Hf₅Ga₂C₃ (R3̄m, rhombohedral), +1.6% biaxial strain in the (10-10) plane by PBEsol => mean density of states in a window of roughly ±0.2 eV centred on EF 0.259 states/eV per atom, strain energy 8.351 meV/atom, mean in-plane stress σ∥ (positive = tensile) 5.385 GPa
Pr₂O₂Se (P3̄m1, trigonal), on the lattice of Pr2O2S by r2SCAN (remark: doubtful: the cell isn't fully relaxed) => mean density of states in a window of roughly ±0.2 eV centred on EF 0.801 states/eV per atom, spin polarisation near the Fermi level 100 %, largest local magnetic moment (spin contribution) 1.844 μB
Ti₄AlPbC₂ (P6̄m2, hexagonal) by PBEsol => mean density of states in a window of roughly ±0.2 eV centred on EF 0.346 states/eV per atom
Y₄SnTe₄ (C2/m, monoclinic), +1.5% biaxial strain in the (100) plane by OFR2 => mean density of states in a window of roughly ±0.2 eV centred on EF 0.065 states/eV per atom
NaPtTl₂F₆ (I4/mmm, tetragonal) by PBEsol => mean density of states in a window of roughly ±0.2 eV centred on EF 0.494 states/eV per atom
ScTiPd₆ (P4/mmm, tetragonal) by HSE06 (remark: doubtful) => mean density of states in a window of roughly ±0.2 eV centred on EF 0.186 states/eV per atom
Co₃Fe (Pmmn, orthorhombic) by HSE06 => mean density of states in a window of roughly ±0.2 eV centred on EF 0.312 states/eV per atom, spin polarisation near the Fermi level -26.01 %, largest local magnetic moment (spin contribution) 3.158 μB
L12 PtNi₃ (Pm3̄m, cubic), +2% biaxial strain in the (111) plane by TM => mean density of states in a window of roughly ±0.2 eV centred on EF 1.380 states/eV per atom, mean Fermi velocity ⟨vF⟩ 2.665 10⁵ m/s, spin polarisation near the Fermi level -70.80 %, largest local magnetic moment (spin contribution) 0.778 μB, strain energy 12.08 meV/atom, mean in-plane stress σ∥ (positive = tensile) 8.634 GPa
Co₃Pd₄Ni (Pmm2, orthorhombic), +1% uniaxial strain along [010] by r2SCAN => mean density of states in a window of roughly ±0.2 eV centred on EF 0.872 states/eV per atom, spin polarisation near the Fermi level -71.65 %, largest local magnetic moment (spin contribution) 2.175 μB
NiZn₇ (Fm3̄m, cubic), -3.6% biaxial strain in the (111) plane, other dimensions held by r2SCAN => mean density of states in a window of roughly ±0.2 eV centred on EF 0.229 states/eV per atom, strain energy 34.78 meV/atom, mean in-plane stress σ∥ (positive = tensile) -12.47 GPa
Cr₂Ru (P3̄m1, trigonal) by r2SCAN (remark: doubtful) => mean density of states in a window of roughly ±0.2 eV centred on EF 1.019 states/eV per atom, spin polarisation near the Fermi level 85.71 %, isotropic shear modulus μ (Hill approximation) 63.46 GPa, E_Hill 168.2 GPa, elastic tensor component C11 276.6 GPa, elastic tensor component C12 122.7 GPa
TcCuF6 (R-3) by r2SCAN (remark: doubtful: the average over energy may be far from the value at the Fermi level itself, and can even change the other way) => mean density of states in a window of roughly ±0.2 eV centred on EF 1.490 states/eV per atom
D019 WCo₃ (P6₃/mmc, hexagonal), -1.2% biaxial strain in the (0001) plane by HSE06 => mean density of states in a window of roughly ±0.2 eV centred on EF 0.207 states/eV per atom, spin polarisation near the Fermi level -21.12 %, largest local magnetic moment (spin contribution) 1.151 μB
Ti2SnSe6 (P-31m), +1.2% shear strain between [11-20] and [1-100] by rev-vdW-DF2 => mean density of states in a window of roughly ±0.2 eV centred on EF 0.401 states/eV per atom, strain energy 0.251 meV/atom, shear stress 0.300 GPa
AgInTe₂ (P3m1, trigonal) by r2SCAN => mean density of states in a window of roughly ±0.2 eV centred on EF 0.122 states/eV per atom
PtAgCuAl (Pmmm, orthorhombic), +2.25% shear strain between [010] and [100] by LAK => mean density of states in a window of roughly ±0.2 eV centred on EF 0.341 states/eV per atom, mean Fermi velocity ⟨vF⟩ 7.723 10⁵ m/s
CrRh3 (Pm-3m), +3.6% uniaxial strain along [111] by LDA => mean density of states in a window of roughly ±0.2 eV centred on EF 1.045 states/eV per atom, mean Fermi velocity ⟨vF⟩ 4.493 10⁵ m/s, spin polarisation near the Fermi level 36.16 %, largest local magnetic moment (spin contribution) 1.923 μB
MoOs₃ (Pmmn, orthorhombic), -0.75% biaxial strain in the (100) plane by OFR2 => mean density of states in a window of roughly ±0.2 eV centred on EF 0.790 states/eV per atom
La₂Ru₂SnSi (P4mm, tetragonal) by optB88-vdW => mean density of states in a window of roughly ±0.2 eV centred on EF 0.844 states/eV per atom
RhCuAl3 (I4mm) by v2-sregTM => mean density of states in a window of roughly ±0.2 eV centred on EF 0.397 states/eV per atom
TaTiPt₂ (P4/mmm, tetragonal), on the lattice of TaTiRu2 by LAK => mean density of states in a window of roughly ±0.2 eV centred on EF 1.144 states/eV per atom, mean Fermi velocity ⟨vF⟩ 4.437 10⁵ m/s
TaCo₂In (P4/mmm, tetragonal) by r2SCAN => mean density of states in a window of roughly ±0.2 eV centred on EF 0.325 states/eV per atom, mean Fermi velocity ⟨vF⟩ 4.547 10⁵ m/s, spin polarisation near the Fermi level 65.59 %, largest local magnetic moment (spin contribution) 1.213 μB
CaFe₂C₂ (I4/mmm, tetragonal), at 2 GPa by MS2 => mean density of states in a window of roughly ±0.2 eV centred on EF 0.513 states/eV per atom
HfCuGa (P6̄2m, hexagonal) by r²SCAN+SOC => mean density of states in a window of roughly ±0.2 eV centred on EF 0.256 states/eV per atom